DFT results

1. Zr6Ge2Si (P-62m): r²SCAN orbital-resolved DOS at EF for Zr 4d (eV⁻¹ per Zr atom) 0.62, orbital-resolved DOS at EF for Ge 4s (eV⁻¹ per Ge atom) 0.006, orbital-resolved DOS at EF for Ge 4p (eV⁻¹ per Ge atom) 0.15, orbital-resolved DOS at EF for Si 3p (eV⁻¹ per Si atom) 0.050
2. AlV2Ti (F-43m, #216): r²SCAN orbital-resolved DOS at EF for Ti 3d (eV⁻¹ per Ti atom) 0.58, orbital-resolved DOS at EF for V 3d (eV⁻¹ per V atom) 1.04, orbital-resolved DOS at EF for Al 3p (eV⁻¹ per Al atom) 0.29
3. GaAg3Mg (P21/c, #14): r²SCAN orbital-resolved DOS at EF for Ag 4d (eV⁻¹ per Ag atom) 0.043, orbital-resolved DOS at EF for Ga 4s (eV⁻¹ per Ga atom) 0.089, orbital-resolved DOS at EF for Ga 4p (eV⁻¹ per Ga atom) 0.47
4. La2Pd6Ga (R-3m): r²SCAN orbital-resolved DOS at EF for La 5d (eV⁻¹ per La atom) 0.52, orbital-resolved DOS at EF for La 4f (eV⁻¹ per La atom) 0.042, orbital-resolved DOS at EF for Pd 4d (eV⁻¹ per Pd atom) 0.11, orbital-resolved DOS at EF for Ga 4s (eV⁻¹ per Ga atom) 0.052, orbital-resolved DOS at EF for Ga 4p (eV⁻¹ per Ga atom) 0.33
5. Pd8Co (I4/mmm, #139): r²SCAN orbital-resolved DOS at EF for Co 3d (eV⁻¹ per Co atom) 0.80, orbital-resolved DOS at EF for Pd 4d (eV⁻¹ per Pd atom) 0.90
6. Pd8FeCr2 (C2/m, #12): r²SCAN orbital-resolved DOS at EF for Cr 3d (eV⁻¹ per Cr atom) 1.20, orbital-resolved DOS at EF for Fe 3d (eV⁻¹ per Fe atom) 0.61, orbital-resolved DOS at EF for Pd 4d (eV⁻¹ per Pd atom) 0.56
7. Sc4GeTe2Se (P2/m, #10): r²SCAN orbital-resolved DOS at EF for Sc 3d (eV⁻¹ per Sc atom) 0.77, orbital-resolved DOS at EF for Ge 4s (eV⁻¹ per Ge atom) 0.004, orbital-resolved DOS at EF for Ge 4p (eV⁻¹ per Ge atom) 0.070, orbital-resolved DOS at EF for Te 5s (eV⁻¹ per Te atom) 0.003, orbital-resolved DOS at EF for Te 5p (eV⁻¹ per Te atom) 0.072, orbital-resolved DOS at EF for Se 4p (eV⁻¹ per Se atom) 0.039
8. Zn2Cu8Mn (P-1, #2): r²SCAN orbital-resolved DOS at EF for Mn 3d (eV⁻¹ per Mn atom) 0.40, orbital-resolved DOS at EF for Cu 3d (eV⁻¹ per Cu atom) 0.076, orbital-resolved DOS at EF for Zn 3d (eV⁻¹ per Zn atom) 0.008
9. Fe5MoTi2B2 (P4/mbm, #127): r²SCAN orbital-resolved DOS at EF for Ti 3d (eV⁻¹ per Ti atom) 0.10, orbital-resolved DOS at EF for Mo 4d (eV⁻¹ per Mo atom) 0.088, orbital-resolved DOS at EF for Fe 3d (eV⁻¹ per Fe atom) 0.10, orbital-resolved DOS at EF for B 2p (eV⁻¹ per B atom) 0.017
10. MnHoSi (Pnma, #62): r²SCAN orbital-resolved DOS at EF for Ho 5d (eV⁻¹ per Ho atom) 0.99, orbital-resolved DOS at EF for Mn 3d (eV⁻¹ per Mn atom) 0.83, orbital-resolved DOS at EF for Si 3p (eV⁻¹ per Si atom) 0.15
11. Al3Ba2Si2 (C2/m, #12): r²SCAN orbital-resolved DOS at EF for Ba 5d (eV⁻¹ per Ba atom) 0.39, orbital-resolved DOS at EF for Al 3p (eV⁻¹ per Al atom) 0.20, orbital-resolved DOS at EF for Si 3p (eV⁻¹ per Si atom) 0.39
12. Zr3Fe2Si3 (Cmcm): r²SCAN orbital-resolved DOS at EF for Zr 4d (eV⁻¹ per Zr atom) 0.50, orbital-resolved DOS at EF for Fe 3d (eV⁻¹ per Fe atom) 0.65, orbital-resolved DOS at EF for Si 3p (eV⁻¹ per Si atom) 0.084
13. GaZn5Hf6 (Immm, #71): r²SCAN orbital-resolved DOS at EF for Hf 5d (eV⁻¹ per Hf atom) 0.67, orbital-resolved DOS at EF for Zn 3d (eV⁻¹ per Zn atom) 0.013, orbital-resolved DOS at EF for Ga 4s (eV⁻¹ per Ga atom) 0.015, orbital-resolved DOS at EF for Ga 4p (eV⁻¹ per Ga atom) 0.16
14. LaTe (P63/mmc, #194): r²SCAN+rVV10 orbital-resolved DOS at EF for La 5d (eV⁻¹ per La atom) 0.97, orbital-resolved DOS at EF for La 4f (eV⁻¹ per La atom) 0.14, orbital-resolved DOS at EF for Te 5s (eV⁻¹ per Te atom) 0.003, orbital-resolved DOS at EF for Te 5p (eV⁻¹ per Te atom) 0.047
15. Ba5P5Br3 (C2/m): r²SCAN+rVV10 orbital-resolved DOS at EF for Ba 5d (eV⁻¹ per Ba atom) 0.088, orbital-resolved DOS at EF for P 3p (eV⁻¹ per P atom) 0.24, orbital-resolved DOS at EF for Br 4p (eV⁻¹ per Br atom) 0.005
16. Tl3AgU2S6 (C2/m): r²SCAN+rVV10 orbital-resolved DOS at EF for Tl 6s (eV⁻¹ per Tl atom) 0.001, orbital-resolved DOS at EF for Tl 6p (eV⁻¹ per Tl atom) 0.010, orbital-resolved DOS at EF for Ag 4d (eV⁻¹ per Ag atom) 0.003, orbital-resolved DOS at EF for U 6d (eV⁻¹ per U atom) 0.063, orbital-resolved DOS at EF for U 5f (eV⁻¹ per U atom) 0.71, orbital-resolved DOS at EF for S 3p (eV⁻¹ per S atom) 0.029
17. Sn3Pd2Ba (C2/m, #12): r²SCAN orbital-resolved DOS at EF for Ba 5d (eV⁻¹ per Ba atom) 0.42, orbital-resolved DOS at EF for Pd 4d (eV⁻¹ per Pd atom) 0.22, orbital-resolved DOS at EF for Sn 5s (eV⁻¹ per Sn atom) 0.070, orbital-resolved DOS at EF for Sn 5p (eV⁻¹ per Sn atom) 0.39
18. PtLa4PSe2 (P2/m, #10): r²SCAN+rVV10 orbital-resolved DOS at EF for La 5d (eV⁻¹ per La atom) 1.07, orbital-resolved DOS at EF for La 4f (eV⁻¹ per La atom) 0.091, orbital-resolved DOS at EF for Pt 5d (eV⁻¹ per Pt atom) 0.14, orbital-resolved DOS at EF for P 3p (eV⁻¹ per P atom) 0.091, orbital-resolved DOS at EF for Se 4p (eV⁻¹ per Se atom) 0.059
19. KYbGeSe4 (P21): r²SCAN+rVV10 orbital-resolved DOS at EF for Yb 5d (eV⁻¹ per Yb atom) 0.046, orbital-resolved DOS at EF for Yb 4f (eV⁻¹ per Yb atom) 1.68, orbital-resolved DOS at EF for Ge 4s (eV⁻¹ per Ge atom) 0.004, orbital-resolved DOS at EF for Ge 4p (eV⁻¹ per Ge atom) 0.011, orbital-resolved DOS at EF for Se 4p (eV⁻¹ per Se atom) 0.27
20. SnGaBa (P63/mmc, #194): r²SCAN orbital-resolved DOS at EF for Ba 5d (eV⁻¹ per Ba atom) 0.62, orbital-resolved DOS at EF for Ga 4s (eV⁻¹ per Ga atom) 0.042, orbital-resolved DOS at EF for Ga 4p (eV⁻¹ per Ga atom) 0.33, orbital-resolved DOS at EF for Sn 5s (eV⁻¹ per Sn atom) 0.012, orbital-resolved DOS at EF for Sn 5p (eV⁻¹ per Sn atom) 0.25
21. ordered Hf0.5Zr0.5Cu (P4/mmm, #123): r²SCAN orbital-resolved DOS at EF for Hf 5d (eV⁻¹ per Hf atom) 0.99, orbital-resolved DOS at EF for Zr 4d (eV⁻¹ per Zr atom) 0.70, orbital-resolved DOS at EF for Cu 3d (eV⁻¹ per Cu atom) 0.13
22. Bi2Au15Ca2 (R-3m, #166): r²SCAN orbital-resolved DOS at EF for Ca 3d (eV⁻¹ per Ca atom) 0.25, orbital-resolved DOS at EF for Au 5d (eV⁻¹ per Au atom) 0.092, orbital-resolved DOS at EF for Bi 6s (eV⁻¹ per Bi atom) 0.045, orbital-resolved DOS at EF for Bi 6p (eV⁻¹ per Bi atom) 0.58
23. IrVNbTi (F-43m, #216): r²SCAN orbital-resolved DOS at EF for Ti 3d (eV⁻¹ per Ti atom) 0.40, orbital-resolved DOS at EF for Nb 4d (eV⁻¹ per Nb atom) 0.79, orbital-resolved DOS at EF for V 3d (eV⁻¹ per V atom) 0.53, orbital-resolved DOS at EF for Ir 5d (eV⁻¹ per Ir atom) 0.36
24. CrNiMg14O16 (P4/mmm, #123): r²SCAN+U orbital-resolved DOS at EF for Ni 3d (eV⁻¹ per Ni atom) 0.46, orbital-resolved DOS at EF for Cr 3d (eV⁻¹ per Cr atom) 0.27, orbital-resolved DOS at EF for O 2p (eV⁻¹ per O atom) 0.010
25. BiPdBa4 (C2/c, #15): r²SCAN orbital-resolved DOS at EF for Ba 5d (eV⁻¹ per Ba atom) 0.69, orbital-resolved DOS at EF for Pd 4d (eV⁻¹ per Pd atom) 0.039, orbital-resolved DOS at EF for Bi 6s (eV⁻¹ per Bi atom) 0.016, orbital-resolved DOS at EF for Bi 6p (eV⁻¹ per Bi atom) 0.21
26. La3Pd7Si4 (C2/m): r²SCAN orbital-resolved DOS at EF for La 5d (eV⁻¹ per La atom) 0.55, orbital-resolved DOS at EF for La 4f (eV⁻¹ per La atom) 0.057, orbital-resolved DOS at EF for Pd 4d (eV⁻¹ per Pd atom) 0.23, orbital-resolved DOS at EF for Si 3p (eV⁻¹ per Si atom) 0.49
27. Ru5FeTa6 (Immm, #71): r²SCAN orbital-resolved DOS at EF for Ta 5d (eV⁻¹ per Ta atom) 0.79, orbital-resolved DOS at EF for Fe 3d (eV⁻¹ per Fe atom) 0.28, orbital-resolved DOS at EF for Ru 4d (eV⁻¹ per Ru atom) 0.63
28. Pt3Si2 (Cmcm, #63): r²SCAN orbital-resolved DOS at EF for Pt 5d (eV⁻¹ per Pt atom) 0.22, orbital-resolved DOS at EF for Si 3p (eV⁻¹ per Si atom) 0.26
29. AuCuHfMg (F-43m, #216): r²SCAN orbital-resolved DOS at EF for Hf 5d (eV⁻¹ per Hf atom) 1.03, orbital-resolved DOS at EF for Cu 3d (eV⁻¹ per Cu atom) 0.14, orbital-resolved DOS at EF for Au 5d (eV⁻¹ per Au atom) 0.089
30. Al8LaCa3 (P3m1, #156): r²SCAN orbital-resolved DOS at EF for Ca 3d (eV⁻¹ per Ca atom) 0.44, orbital-resolved DOS at EF for La 5d (eV⁻¹ per La atom) 0.80, orbital-resolved DOS at EF for La 4f (eV⁻¹ per La atom) 0.087, orbital-resolved DOS at EF for Al 3p (eV⁻¹ per Al atom) 0.33
31. TiHf5 (P-62m, #189): r²SCAN orbital-resolved DOS at EF for Hf 5d (eV⁻¹ per Hf atom) 0.57, orbital-resolved DOS at EF for Ti 3d (eV⁻¹ per Ti atom) 0.84
32. InAg2Dy (Fm-3m, #225): r²SCAN orbital-resolved DOS at EF for Dy 5d (eV⁻¹ per Dy atom) 0.72, orbital-resolved DOS at EF for Ag 4d (eV⁻¹ per Ag atom) 0.045, orbital-resolved DOS at EF for In 5s (eV⁻¹ per In atom) 0.019, orbital-resolved DOS at EF for In 5p (eV⁻¹ per In atom) 0.33